First-principles data

Task: estimate the DFT (r2SCAN) result for an added Au atom in a-Ta50C25N25 (relaxed from the largest voids, site-averaged) (remark: this method missed its lab check; a learned potential made the glass; other atoms move most in some hops; an estimate, as the glass settled further at some sites; single hops understate the barrier to diffusion).
Answer: saddle-point energy of the lowest-barrier hop relative to bulk Au 3.76 eV

Q: What does PBEsol on r2SCAN geometries give for an added Ta atom in a-W50Si20N30 (relaxed from the largest voids, site-averaged) (remark: the same calculation in r2SCAN missed its lab check; a learned potential made the glass; other atoms move most in some hops; an estimate, as the glass settled further at some sites; a lower path may be missing; some hops don't start from their lowest state; single hops understate the barrier to diffusion)?
A: The saddle-point energy of the lowest-barrier hop relative to bulk Ta is 1.46 eV.